Task: estimate the RPBE//rev-vdW-DF2 result for the reaction Me-amd* → CH3NC(CH3)NCH2* + H* on Ru(10-15) precovered with 17.7 Si per nm² (1.35 nm² cell, Me-amd: N,N'-dimethylacetamidinate) (remark: the surface itself rearranges; the layer rearranges into a lower form than its reference; the layer is metastable; a lower path, on which other bonds change too, may exist).
Answer: barrier height from the adsorbed reactant to the transition state 1.78 eV

Task: estimate the optB88-vdW//rev-vdW-DF2 result for *Ir(CH2CHCH2)3 → *Ir(CH2CHCH2)2(CH2CCH2) + *H on NH*-precovered Ir(111), 3.7 NH* nm⁻² (supercell area of 1.61 nm²) (remark: the same calculation in rev-vdW-DF2 missed its lab check on clean surfaces' barriers; the layer rearranges into a lower form than its reference; counts from the reactant's rearranged layer; the top may be too high, as its layer is in a higher form than the reactant's; the search may have missed a lower arrangement of the layer; the barrier may be too low, as DFT didn't follow the whole path).
Answer: barrier height from the adsorbed reactant to the transition state 0.35 eV

Task: estimate the r2SCAN+rVV10//rev-vdW-DF2 result for Al(hexafluoroacetylacetonate)* → Al* + hexafluoroacetylacetonate* on Rh(100) (hfac: hexafluoroacetylacetonate) (remark: the same calculation in rev-vdW-DF2 missed its lab check; a lower path, on which other bonds change too, may exist).
Answer: barrier height from the adsorbed reactant to the transition state 1.53 eV